## MgCdICl3, sheet
DFT-PBEsol results
mixing energy relative to isostructural MgCdCl₄ and MgCdI₄ sheets: -1.007 meV atom⁻¹

## YOCl [P4/nmm, #129], neutral V(Y), 24-atom supercell
DFT (LDA) results
mean outward relaxation of the nearest neighbours around the defect: 0.153 Å
maximum host-atom displacement: 0.156 Å

## ordered GaTe₀.₂₅Se₀.₇₅ [P2/m, #10]
PBE+D3(BJ) results
average spacing between neighboring layers: 8.089 Å

## SnSi₂Ge₃(112̄0) slab [P3m1, #156], H-capped slab of thickness 6.1 Å
DFT-PBEsol results
calculated minimum direct band gap: 1.403 eV

## Cd5HgTe6 [P3m1]
HSE06@PBE results
calculated largest gap near E_F: 1.128 eV
calculated E_gap (HOMO-LUMO): 1.128 eV

## Ca₆AsNSb₂ [Fm3̄m, #225]
WC results
directional harmonic mean hole mass ⟨1/m_h*⟩⁻¹: 0.156 m_0
G_VRH: 34.51 GPa
VRH Young's modulus: 83.72 GPa
largest normal-mode wavenumber at the simulation cell's Brillouin-zone center: 400.3 1/cm
Poisson's ratio (Voigt–Reuss–Hill average): 0.213
polycrystalline P-wave velocity: 5.137 km s⁻¹

## 2H-WS₂, 2D sheet, 2-layer stack
rev-vdW-DF2 results
cleavage energy E_cl: 0.38 J m-2

## CsGeBr2I [Pm], neutral I vacancy, 30-atom cell, from the pure elements
DFT (r2SCAN) results
remark: doubtful: it includes the strain energy of another functional's geometry
E_form: 2.32 eV